Computed values

[HSE06 on r²SCAN geometries] amorphous InGaZnO4 of low density (4.75 g/cm³), O atom (bonded to 1 In, 1 Ga and 1 Zn; 2.87 Å from the defect) at an O vacancy holding one H (charge -1; as H on metal; the missing O was bonded to 2 In and 1 Ga; nearest metals Ga at 1.7 Å, In at 1.9 Å, Ga at 3.3 Å, Zn at 3.6 Å and In at 3.7 Å) (remark: such values missed their lab check; a learned potential made the glass; it may ionize in a larger cell; metals trap two of the electrons, and in HSE06 such forms are almost never as stable as charge +1): quadrupole coupling C_Q of ¹⁷O = 5.14 MHz